Computed values

The He–vacancy complex in Co (cobalt) (#225) (ferromagnetic, equilibrium vacancy concentration, 1 bar He, no compound formation) was studied in RPBE (remark: not checked against measurements), where its base-10 logarithm of the solid solubility of helium at 100 °C in atoms per matrix atom equals -57.8, its base-10 logarithm of the solid solubility of helium at 400 °C in atoms per matrix atom equals -34.7 and its base-10 logarithm of the solid solubility of helium at 800 °C in atoms per matrix atom equals -24.0.